{"formula": "rock-salt SrO", "sg": "Fm-3m", "case": "+1.2% biaxial strain in the (110) plane", "xc": "r2SCAN meta-GGA", "D_calc [g/cm3]": 4.900, "⟨d_NN⟩ [Å]": 2.591, "smallest first-neighbour distance of oxygen [Å]": 2.591, "maximum first-shell bond length around oxygen [Å]": 2.616, "ε_zz (z normal to the (110) plane) [%]": -0.731, "expt.": "unstrained SrO (rock-salt, Fm-3m): density = 5.1 g/cm³"}
{"formula": "Sc2NiAl", "sg": "Pmm2, No. 25", "xc": "GGA-PBEsol", "electronic DOS in a window of about ±0.2 eV centered on the Fermi energy [states/eV per atom]": 0.529, "mean Fermi velocity ⟨v_F⟩ [10⁵ m/s]": 3.419, "Voigt–Reuss–Hill shear modulus [GPa]": 42.49, "modulus of elasticity (Hill average) [GPa]": 109.3, "Poisson's ratio (Voigt–Reuss–Hill average)": 0.286, "longitudinal sound speed in the polycrystalline material [km/s]": 5.793}